[transition-state theory on rev-vdW-DF2//r2SCAN+rVV10] Br-Si(111) surface with each top Si atom singly terminated, etch step (*Si)3SiBr + HF(g) → (*Si)3SiF + HBr(g) (HF replacing Br), 1.15 nm² cell (remark: r2SCAN+rVV10 missed its lab check on barriers; a higher saddle may lie on the way): log10 of the reaction rate per free site in s⁻¹ from the gas phase at 1 Torr and 25 °C = -20.1, log10 of the reaction rate per free site in s⁻¹ from the gas phase at 1 Torr and 250 °C = -10.4, log10 of the reaction rate per free site in s⁻¹ from the gas phase at 1 Torr and 600 °C = -5.1, log₁₀ of the surface reaction rate constant k (s⁻¹) from the adsorbed state at 25 °C = -14.1, log₁₀ of the surface reaction rate constant k (s⁻¹) from the adsorbed state at 250 °C = -3.5
[transition-state theory on HSE06-D3(BJ)//r2SCAN+rVV10] clean silicon (001) surface with a 2×1 reconstruction, reaction SiH3Cl(g) → SiH2Cl* + H* (dissociative adsorption) at neighbouring atoms of two dimers in one row (bare Ge and bare Ge), 2.36 nm² cell (remark: r2SCAN+rVV10 missed its lab check on barriers; a state with two lone dangling bonds may have a lower, spin-polarized form): log10 of the reaction rate per free site in s⁻¹ from the gas at 1 Torr and 400 °C = 1.1, log10 of the reaction rate per free site in s⁻¹ from the gas at 1 Torr and 600 °C = 1.3, log10 of the reaction rate per free site in s⁻¹ from the gas at 1 Torr and 800 °C = 1.4, log10 of the reaction rate per free site in s⁻¹ from the gas at 1 Torr and 1000 °C = 1.6, log10 k (s⁻¹) for barrier crossing from the adsorbed state, 400 °C = 7.6, log10 k (s⁻¹) for barrier crossing from the adsorbed state, 600 °C = 8.5
[transition-state theory on rev-vdW-DF2//r2SCAN+rVV10] β-Si3N4(0001) surface with 6.0 NH2 groups and 6.0 NH groups per nm², etch step (*N)2(*NH)Si(OH) + HCOOH(g) → (*N)(*NH)Si(OCHO)(OH) + *NH (HCOOH breaking the Si-N back bond (to *N)), 1.50 nm² cell (remark: r2SCAN+rVV10 missed its lab check on barriers; a higher saddle may lie on the way): log10 of the reaction rate per free site in s⁻¹ from the gas phase at 1 Torr and 25 °C = -17.8, log10 of the reaction rate per free site in s⁻¹ from the gas phase at 1 Torr and 250 °C = -9.8, log10 of the reaction rate per free site in s⁻¹ from the gas phase at 1 Torr and 600 °C = -5.4, log₁₀ of the surface reaction rate constant k (s⁻¹) from the adsorbed state at 25 °C = -16.9, log₁₀ of the surface reaction rate constant k (s⁻¹) from the adsorbed state at 250 °C = -4.4, log₁₀ of the surface reaction rate constant k (s⁻¹) from the adsorbed state at 600 °C = 2.3
[transition-state theory on rev-vdW-DF2//r2SCAN+rVV10] α-quartz SiO2(0001) surface with 9.7 geminal OH groups per nm², etch step (*O)2SiCl2 + Cl2(g) → (*O)SiCl3 + *OCl (Cl2 breaking the Si-O back bond), 1.44 nm² cell (remark: r2SCAN+rVV10 missed its lab check on barriers; a lower path may exist): log10 of the reaction rate per free site in s⁻¹ from the gas phase at 1 Torr and 25 °C = -35.6, log10 of the reaction rate per free site in s⁻¹ from the gas phase at 1 Torr and 250 °C = -19.6, log10 of the reaction rate per free site in s⁻¹ from the gas phase at 1 Torr and 600 °C = -10.9, log₁₀ of the surface reaction rate constant k (s⁻¹) from the adsorbed state at 25 °C = -29.7, log₁₀ of the surface reaction rate constant k (s⁻¹) from the adsorbed state at 250 °C = -12.2, log₁₀ of the surface reaction rate constant k (s⁻¹) from the adsorbed state at 600 °C = -2.8
[transition-state theory on r2SCAN+rVV10] clean Ge(111)-(2×2) adatom reconstruction, reaction SiHCl3(g) → SiHCl2* + Cl* (dissociative adsorption; SiHCl2 goes to the Ge adatom and Cl to the Ge rest atom) at an adatom and the nearest rest atom (bare Ge and bare Ge), 1.66 nm² cell (remark: this method missed its lab check on barriers): log10 of the reaction rate per free site in s⁻¹ from the gas at 1 Torr and 300 °C = -6.3, log10 of the reaction rate per free site in s⁻¹ from the gas at 1 Torr and 400 °C = -5.1, log10 of the reaction rate per free site in s⁻¹ from the gas at 1 Torr and 500 °C = -4.2, log10 k (s⁻¹) for barrier crossing from the adsorbed state, 300 °C = 1.1, log10 k (s⁻¹) for barrier crossing from the adsorbed state, 400 °C = 2.8, log10 k (s⁻¹) for barrier crossing from the adsorbed state, 500 °C = 4.0